Relaxed structures from a DFT study of WF6 adsorbed on bare TaC(100)

They can include metastable forms and reference structures, such as a clean host or a free molecule. Learned potentials proposed many of the starting structures, and made any amorphous part.

A slab (C52F6Ta52W), relaxed in rev-vdW-DF2 with the first 52 atoms held:
111
Lattice="11.3795 0 0 0 11.3795 0 0 0 28.0616" pbc="T T F"
C 0 0 5.011
Ta 2.189 0.438 5.011
C 4.377 0.875 5.011
Ta 6.565 1.313 5.011
C 8.753 1.751 5.011
Ta 10.942 2.189 5.011
C 1.751 2.626 5.011
Ta 3.939 3.064 5.011
C 6.128 3.502 5.011
Ta 8.316 3.939 5.011
C 10.504 4.377 5.011
Ta 1.313 4.815 5.011
C 3.502 5.253 5.011
Ta 5.69 5.69 5.011
C 7.878 6.128 5.011
Ta 10.066 6.565 5.011
C 0.875 7.002 5.011
Ta 3.064 7.44 5.011
C 5.253 7.878 5.011
Ta 7.44 8.316 5.011
C 9.629 8.753 5.011
Ta 0.438 9.191 5.011
C 2.626 9.629 5.011
Ta 4.815 10.066 5.011
C 7.002 10.504 5.011
Ta 9.191 10.942 5.011
Ta 0 0 7.243
C 2.189 0.438 7.243
Ta 4.377 0.875 7.243
C 6.565 1.313 7.243
Ta 8.753 1.751 7.243
C 10.942 2.189 7.243
Ta 1.751 2.626 7.243
C 3.939 3.064 7.243
Ta 6.128 3.502 7.243
C 8.316 3.939 7.243
Ta 10.504 4.377 7.243
C 1.313 4.815 7.243
Ta 3.502 5.253 7.243
C 5.69 5.69 7.243
Ta 7.878 6.128 7.243
C 10.066 6.565 7.243
Ta 0.875 7.002 7.243
C 3.064 7.44 7.243
Ta 5.253 7.878 7.243
C 7.44 8.316 7.243
Ta 9.629 8.753 7.243
C 0.438 9.191 7.243
Ta 2.626 9.629 7.243
C 4.815 10.066 7.243
Ta 7.002 10.504 7.243
C 9.191 10.942 7.243
Ta 6.535 1.313 9.422
Ta 10.977 2.166 9.42
Ta 8.318 3.948 9.403
Ta 1.325 4.79 9.424
Ta 5.694 5.68 9.405
Ta 10.059 6.578 9.404
Ta 3.058 7.463 9.417
Ta 7.441 8.306 9.402
Ta 0.463 9.235 9.432
Ta 4.774 10.085 9.421
Ta 9.22 10.946 9.417
C 0.011 0.008 9.503
C 4.377 0.866 9.485
C 8.753 1.754 9.489
C 1.746 2.626 9.485
Ta 3.911 3.016 9.453
C 6.12 3.497 9.494
C 10.507 4.375 9.488
C 3.503 5.25 9.493
C 7.877 6.127 9.49
C 0.874 7.007 9.494
C 5.252 7.881 9.49
C 9.638 8.759 9.493
C 2.624 9.64 9.505
C 7.003 10.503 9.486
Ta 2.204 0.465 9.619
Ta 7.036 10.49 11.546
Ta 8.734 1.773 11.556
Ta 6.127 3.51 11.568
Ta 10.478 4.396 11.552
Ta 3.511 5.265 11.564
Ta 7.876 6.126 11.562
Ta 0.861 6.986 11.562
Ta 5.278 7.873 11.558
Ta 9.627 8.733 11.562
Ta 4.458 0.857 11.68
C 6.59 1.31 11.731
C 10.912 2.201 11.662
Ta 1.712 2.699 11.68
C 3.957 3.09 11.712
C 8.316 3.941 11.733
C 1.302 4.843 11.731
C 5.692 5.686 11.727
C 10.064 6.571 11.734
C 3.066 7.44 11.743
C 7.441 8.311 11.735
C 0.43 9.187 11.708
Ta 2.642 9.544 11.687
C 4.834 10.035 11.66
C 9.193 10.943 11.739
Ta 11.295 11.375 11.686
C 2.221 0.488 11.8
F 0.405 0.097 13.752
F 4.402 0.304 13.788
W 2.41 0.771 13.85
F 1.22 2.434 13.788
F 2.553 10.039 13.751
F 3.397 2.245 14.531
F 2.093 0.292 15.668

A slab (C52F6Ta52W), relaxed in vdW-DF2 with the first 52 atoms held:
111
Lattice="11.6168 0 0 0 11.6168 0 0 0 28.6468" pbc="T T F"
C 0 0 5.116
Ta 2.235 0.447 5.116
C 4.468 0.893 5.116
Ta 6.702 1.34 5.116
C 8.936 1.787 5.116
Ta 11.17 2.235 5.116
C 1.787 2.68 5.116
Ta 4.021 3.128 5.116
C 6.255 3.575 5.116
Ta 8.49 4.021 5.116
C 10.723 4.468 5.116
Ta 1.34 4.915 5.116
C 3.575 5.362 5.116
Ta 5.808 5.808 5.116
C 8.043 6.255 5.116
Ta 10.276 6.702 5.116
C 0.893 7.148 5.116
Ta 3.128 7.596 5.116
C 5.362 8.043 5.116
Ta 7.596 8.49 5.116
C 9.83 8.936 5.116
Ta 0.447 9.383 5.116
C 2.68 9.83 5.116
Ta 4.915 10.276 5.116
C 7.148 10.723 5.116
Ta 9.383 11.17 5.116
Ta 0 0 7.394
C 2.235 0.447 7.394
Ta 4.468 0.893 7.394
C 6.702 1.34 7.394
Ta 8.936 1.787 7.394
C 11.17 2.235 7.394
Ta 1.787 2.68 7.394
C 4.021 3.128 7.394
Ta 6.255 3.575 7.394
C 8.49 4.021 7.394
Ta 10.723 4.468 7.394
C 1.34 4.915 7.394
Ta 3.575 5.362 7.394
C 5.808 5.808 7.394
Ta 8.043 6.255 7.394
C 10.276 6.702 7.394
Ta 0.893 7.148 7.394
C 3.128 7.596 7.394
Ta 5.362 8.043 7.394
C 7.596 8.49 7.394
Ta 9.83 8.936 7.394
C 0.447 9.383 7.394
Ta 2.68 9.83 7.394
C 4.915 10.276 7.394
Ta 7.148 10.723 7.394
C 9.383 11.17 7.394
Ta 6.662 1.341 9.612
Ta 11.226 2.194 9.623
Ta 8.491 4.037 9.581
Ta 1.359 4.88 9.614
Ta 5.816 5.799 9.587
Ta 10.262 6.72 9.581
Ta 3.122 7.622 9.598
Ta 7.598 8.472 9.581
Ta 0.487 9.451 9.633
Ta 4.849 10.306 9.624
Ta 9.417 11.175 9.599
C 0.018 0.01 9.73
C 4.465 0.881 9.702
C 8.933 1.794 9.7
C 1.782 2.678 9.702
Ta 3.98 3.059 9.663
C 6.245 3.571 9.709
C 10.726 4.465 9.702
C 3.579 5.362 9.707
C 8.041 6.254 9.706
C 0.891 7.151 9.706
C 5.362 8.049 9.704
C 9.842 8.943 9.709
C 2.675 9.847 9.731
C 7.151 10.722 9.699
Ta 2.257 0.488 9.918
Ta 8.905 1.831 11.795
Ta 6.248 3.595 11.813
Ta 10.684 4.492 11.793
Ta 3.596 5.387 11.806
Ta 8.039 6.252 11.808
Ta 0.867 7.115 11.801
Ta 5.409 8.046 11.8
Ta 9.831 8.896 11.805
Ta 7.204 10.703 11.786
C 11.133 2.248 11.907
C 4.048 3.172 11.949
C 4.939 10.239 11.905
Ta 4.592 0.852 11.952
C 6.735 1.34 11.973
Ta 1.731 2.793 11.951
C 8.487 4.026 11.975
C 1.326 4.952 11.974
C 5.812 5.807 11.97
C 10.273 6.707 11.976
C 3.129 7.594 11.989
C 7.597 8.483 11.978
C 0.438 9.378 11.958
Ta 2.691 9.687 11.962
C 9.381 11.169 11.984
Ta 11.476 11.608 11.961
C 2.292 0.535 12.095
F 0.406 0.105 14.033
F 2.607 10.243 14.032
F 4.504 0.309 14.098
F 1.25 2.498 14.092
W 2.469 0.797 14.16
F 3.479 2.301 14.835
F 2.128 0.291 16.008
